Compound; Space group; System; Theory; Remark; Result
BeMgSe2; No. 8; -; PBEsol; doubtful; directionally averaged hole effective mass (harmonic mean) 0.466 m0
CsAc2F7; Cmmm; (100) surface, 3.9 Å film; r²SCAN; -; electron affinity (EA) 1.9 eV
RuNb2Ta2; No. 12; -; HISS; doubtful: it includes the strain energy of another functional's geometry; enthalpy of mixing ΔH_mix from the R-3m end members Nb4Ru and Ta4Ru -67.25 meV per atom
Pb7S2Se2Te3; P-1; In substituting for Pb (next to 2 S and 4 Se), 1 in 14; r²SCAN; -; "calculated largest gap near EF 0.306 eV; calculated energy gap between occupied and unoccupied states 0.000 eV"
SnGe; No. 8; germanium-site bismuth (Bi(Ge)) (site 4 of 4), 1 out of 16; HSE06; -; density of states N(E) averaged over approximately EF ± 0.4 eV 0.155 states/eV per atom
Pd2BaGeAs; No. 139; neutral germanium-on-arsenic antisite (Ge(As)), 30-site supercell, all Δμ = 0 relative to the elemental phases; r2SCAN-L; doubtful: it includes the strain energy of another functional's geometry; formation energy 0.5 eV
VTi7Si8; No. 47; titanium-site manganese (Mn(Ti)) (site 5 of 5), 1 out of 14; SCAN+rVV10; -; "density of states N(E) averaged over approximately EF ± 0.4 eV 0.571 states/eV per atom; spin polarization near the Fermi level 0.94 %; total magnetization of the cell 3.682 Bohr magnetons; largest local magnetic moment (spin contribution) 3.175 Bohr magnetons"
HgMg3S4; No. 31; sulfur-site phosphorus (P(S)) (site 1 of 3), 1 out of 16; HSE06; -; "calculated largest gap near EF 1.510 eV; calculated energy gap between occupied and unoccupied states 1.358 eV; total magnetization of the cell 1 Bohr magnetons; largest local magnetic moment (spin contribution) 0.318 Bohr magnetons"
AlScYN3; No. 8; -; evGW0@r2SCAN; -; calculated band gap 1.6 eV
Mn3Ni2; P4/mmm; -; PBEsol; doubtful; "density of states N(E) averaged over approximately EF ± 0.2 eV 0.860 states/eV per atom; spin polarization near the Fermi level -21.10 %; largest local magnetic moment (spin contribution) 3.410 Bohr magnetons"
Al2Pt2NiTi; No. 6; -; PBEsol; -; atomic volume 14 Å3/atom
FeZn5Mg2Se4Te4; No. 156; intermediate pair; SevenNet-l3i5 (machine-learned potential); doubtful: the cells may differ in a second way, such as a distortion that only some of them made, so their differences needn't come from the stated change; pair binding energy (negative = bound) -0.046 eV
V4CP2N; P-3m1; S substituting for N, 1 in 4; PBEsol; -; substitution energy 1.7 eV
RhFe2Ti; -; (110)-oriented film, ca. 8 Å thick, outermost iron exchanged for manganese; BLYP; doubtful; magnetization M 1.2 μB/atom
Zn2BaGeSi; No. 107; -; r²SCAN; -; density of states N(E) averaged over approximately EF ± 0.4 eV 0.161 states/eV per atom
Ba2SeTe; P4/mmm; neutral Ba vacancy (next to 4 Se and 2 Te), 32-atom cell; HLE17; -; "total magnetization of the cell 2 Bohr magnetons; largest local magnetic moment (spin contribution) 0.209 Bohr magnetons"
Pd3S2; R32; -; LDA; -; density of states N(E) averaged over approximately EF ± 0.2 eV 0.363 states/eV per atom
CsBrCl2; No. 194; -; PBEsol; -; atomic volume 49 Å3/atom
AlCo6Ti; No. 123; -; PBEsol; -; "unit cell dimension a 3.569 Å; c 6.962 Å"
TiHf3N4; No. 12; nitrogen-site boron (B(N)) (site 1 of 5), 1 out of 24; BEEF-vdW; doubtful: it includes the strain energy of another functional's geometry; substitution energy 1.9 eV
IrAgCs2Cl6; No. 225; neutral cesium vacancy (V(Cs)), 30-atom simulation cell; PBEsol; -; "mean outward NN displacement Δr around the defect 0.030 Å; maximum host-atom displacement 0.269 Å"
Ga3Sr2; No. 43; gallium-site tin (Sn(Ga)) (10-fold site), 1 out of 18; HSE06; -; density of states N(E) averaged over approximately EF ± 0.4 eV 0.386 states/eV per atom
YBr3; -; neutral bromine-on-yttrium antisite (Br(Y)) in a sheet, 32-atom simulation cell; PBEsol; -; electron affinity (EA) 6.4 eV
Hg2Cd3MgS6; No. 8; mercury-site aluminum (Al(Hg)) (site 1 of 2), 1 out of 6; r²SCAN; -; "calculated largest gap near EF 1.208 eV; calculated energy gap between occupied and unoccupied states 0.000 eV"
AlRhCa2; No. 160; (11-20) surface plane, slab thickness = 8.4 Å; PBEsol; -; vacuum work function 3.3 eV
SnLaSe; No. 139; neutral tin vacancy (V(Sn)), 30-atom simulation cell; r²SCAN; -; density of states N(E) averaged over approximately EF ± 0.4 eV 0.495 states/eV per atom
PbZrHf2S4Te4; -; freestanding sheet; r²SCAN; -; "density of states N(E) averaged over approximately EF ± 0.4 eV 0.349 states/eV per atom; enthalpy of mixing from the two-dimensional end members HfZrS2Te2 and HfPbS2Te2 of the same structure type -8.616 meV per atom"
Cu2La3; No. 139; (101) surface plane, slab thickness = 3.6 Å; PBEsol; -; density of states N(E) averaged over approximately EF ± 0.2 eV 1.805 states/eV per atom
Pt2Co; No. 141; -; r²SCAN; -; "unit cell dimension a 3.847 Å; c 22.99 Å; mass density 17.53 g/cm^3; average nearest-neighbor distance 2.674 Å; shortest nearest-neighbor distance 2.650 Å"
NiPdCo2; No. 187; -; LDA; -; "density of states N(E) averaged over approximately EF ± 0.2 eV 1.074 states/eV per atom; ⟨vF⟩ 3.014 10⁵ m/s; spin polarization near the Fermi level -66.77 %; largest local magnetic moment (spin contribution) 1.691 Bohr magnetons"
TiHf2Se3Te3; No. 156; tellurium-site iodine (I(Te)) (site 1 of 3), 1 out of 12; r2SCAN+D3(BJ); -; density of states N(E) averaged over approximately EF ± 0.4 eV 0.310 states/eV per atom
Ti3WO8; No. 71; -; rMS-RPBEl; -; "density of states N(E) averaged over approximately EF ± 0.4 eV 0.408 states/eV per atom; spin polarization near the Fermi level 48.01 %; largest local magnetic moment (spin contribution) 0.808 Bohr magnetons"